Simulation summary

As measured, Mn4N (Pm-3m) has a formation enthalpy of -30.3 kcal/mol (ε, 298.15 K, combustion calorimetry). Mn₄N (tetramanganese nitride) (Pm3̄m, cubic) was studied in SevenNet-0 (machine-learned potential), where its E_form equals -0.15 eV per atom.